Computed values

## orthorhombic Ca₂Rh₂CuSi₃ (space group Amm2)
DFT (r2SCAN) results
Ca 3d partial density of states at the Fermi level per eV per Ca atom: 0.33
Rh 4d partial density of states at the Fermi level per eV per Rh atom: 0.27
Cu 3d partial density of states at the Fermi level per eV per Cu atom: 0.073
Si 3p partial density of states at the Fermi level per eV per Si atom: 0.28